Simulation summary

* SnGeSi$_{4}$O$_{12}$ (C2): WC (remark: doubtful: it includes the strain energy of another functional's geometry) alloy formation enthalpy from the C2 parent compounds SnSi$_{2}$O$_{6}$ and GeSi$_{2}$O$_{6}$ 2.439 meV atom⁻¹